DFT results

We ran r2SCAN ΔSCF on substitutional Sn on the Hf site neighboring substitutional Sn on the Hf site in monoclinic HfO2 (P2_1/c, No. 14) (charge 0, atom: O with 2 Sn at 2.04 to 2.11 Å and 1 Hf at 2.07 Å, 2.0 Å from the defect) (remark: such values missed their lab check) and found that its ΔE_B(O 1s) relative to the same site in the perfect lattice is 0.08 eV, its O 1s XPS chemical shift vs. the mean of all oxygen sites in the defect-free crystal is -0.17 eV, its initial-state component of the oxygen 1s XPS chemical shift, referenced to the same crystallographic site in the defect-free host is 0.18 eV and its core-hole screening component of the oxygen 1s XPS chemical shift vs. the same crystallographic site in the defect-free crystal is -0.10 eV.

When β-Ga2O3:Ge (C2/m) with [Ge] = 1.6×10²¹ cm⁻³ (4.17% of the Ga sites) (periodically repeated neutral dopants, site with 4 O neighbors and point symmetry m, r2SCAN lattice constants of the pristine host, no SOC) is calculated with TASK on r2SCAN geometries (remark: the same calculation in HSE06 missed its lab check; another form is close in energy, and other methods may prefer it), the height of the Fermi level above the valence band top is 5.137 eV, the doping-induced increase in optical bandgap is 1.094 eV, the optical effective mass of electrons m*_opt is 0.496 m_0 and the Drude plasma frequency is 2.10 eV.

When substitutional B on the C site neighboring substitutional F on the C site in 4H-SiC (4H polytype, charge +1, spin 1/2, on the quasi-cubic site of C and the quasi-cubic site of C, about C1 symmetry, nucleus: Si with 4 C at 1.87 to 1.90 Å, 3.12 Å from the atom with the most spin) is calculated with r2SCAN on HSE06 geometries (remark: this charge is never the stable one), the integrated spin magnetization in the atom's Voronoi volume is 0.016 electrons.

We ran LAK on r2SCAN geometries on an In atom (neighbours O at 2.15, 2.25, 2.31, 2.38 and 2.43 Å; H at 1.85 Å; nearest metal Zn at 2.90 Å; 1.74 Å from the defect) at an O vacancy holding one H (charge -1; as H on metal; the missing O was bonded to 3 In and 1 Zn; nearest metals In at 1.7 Å, Zn at 2.1 Å, In at 2.5 Å, In at 2.6 Å and In at 3.4 Å) in amorphous In-Ga-Zn oxide (In:Ga:Zn = 5:1:3) (remark: such values missed their lab check, which had only other elements; a learned potential made the glass; it may ionize in a larger cell; metals trap two of the electrons, and in HSE06 such forms are almost never as stable as charge +1) and found that its C_Q(¹¹⁵In) is 264 MHz and its asymmetry η_Q of the quadrupole coupling tensor is 0.49.